First-principles data

Compound	Space group	Case	Functional	Result
LaMoO4 (010)	C2/c, no. 15	11.4 Å slab	HSE06	ionization energy 4.12 eV
Sc8TeS3	I4mm, no. 107	-	PET-MAD-S 1.6 (machine-learned potential)	bulk modulus 62 GPa